{"compound": "GeHf₄SnN₈", "space_group": "Pm", "method": "PBE", "remark": "doubtful", "orientationally averaged effective hole mass (harmonic average) [m_0]": 1.371}
{"compound": "Ga₃Al₅As₈", "space_group": "Cm", "method": "PBE+D3", "orientationally averaged effective hole mass (harmonic average) [m_0]": 0.171}